According to r²SCAN, α-LiGaO2 [R-3m] has a STH binding energy of 0.64 eV and a hole polaron level depth (ε_pol − E_VBM) of 1.91 eV.

At the r²SCAN level, orthorhombic Na2CdCl4 [Pbam, No. 55] shows a STH binding energy of 0.83 eV, a hole polaron level depth (ε_pol − E_VBM) of 2.71 eV and a self-trapped hole (STH) migration energy of 0.17 eV.

According to r²SCAN, beta-magnesium pyrophosphate [C2/m, No. 12] has a STH binding energy of 0.99 eV and a hole polaron level depth (ε_pol − E_VBM) of 2.55 eV.

At the r²SCAN level, CaPtF6 [R-3] shows a STH binding energy of 1.02 eV and a hole polaron level depth (ε_pol − E_VBM) of 2.58 eV.

According to r²SCAN, Si3O5Br2 [I-4] has a STH binding energy of 0.96 eV and a hole polaron level depth (ε_pol − E_VBM) of 2.35 eV.

According to r²SCAN, triclinic NaSbAsF7 [P1, No. 1] has a STH binding energy of 1.75 eV and a hole polaron level depth (ε_pol − E_VBM) of 4.07 eV.

According to r²SCAN, AlHF2 [Cc] has a STH binding energy of 1.36 eV and a hole polaron level depth (ε_pol − E_VBM) of 4.26 eV.

At the r²SCAN level, cubic Li3AgCl4 [P-43m, No. 215] shows a STH binding energy of 0.57 eV and a hole polaron level depth (ε_pol − E_VBM) of 1.31 eV.